| Compound | System | Functional | Shortest Ge-Ge bond distance [angstrom] | Longest Ge-Ge bond distance [angstrom] | Distance from surface Ge to the bonded O atom of the adsorbate [angstrom] |
|---|---|---|---|---|---|
| clean Ge(100)-p(2×2) with buckled dimers | surface Ge atom (bonded to 3 Ge, and to O of the adsorbate; 0.7 Å below the adsorbate-free surface's top heavy atom) beside intact adsorbed EtOH, coverage 0.78 × 10¹⁴ cm⁻² | r²SCAN+rVV10 | 2.47 | 2.56 | 2.12 |